At the r2SCAN+D4 level, Nb9C3P5SBr (P3m1) shows an exfoliation energy of 28.6 meV/Å² and an exfoliation energy without the dispersion term of 13.7 meV/Å².
According to rev-vdW-DF2, BiMg2ZnTe5 (P3m1) has an energy of formation of -0.43 eV per atom.
At the DFT (r2SCAN) level, the (109) Sr3Al10Si2 surface (I4/mmm) shows a work function of 3.79 eV.
According to the study of a defect (r2SCAN, against HSE06's band edges, with one trapped carrier's self-interaction removed), boron replacing silicon in Y3Si6N11 (P4bm) has a dopant's formation energy in mid-gap of 1.23 eV.
According to DFT (r2SCAN), Ti2Nb2Pt5 (I4mm) (remark: the magnetic order is undecided) has a largest atomic moment of 0.56 μB, a magnetisation of 0.05 T, a size of the spin polarisation at Fermi level of 4 % and a lead of parallel spins over the best other order of 1 meV per magnetic atom.
According to DFT (r2SCAN), V2SiC (P63/mmc) has a volume of 11.2 Å³ per atom.
At the r2SCAN+rVV10 level, NaAl3Ge (P4/nmm) shows an energy of formation of -0.10 eV per atom.
At the DFT (r2SCAN) level, the (100) half-Heusler MgCuSb surface shows a surface energy of 0.89 J/m².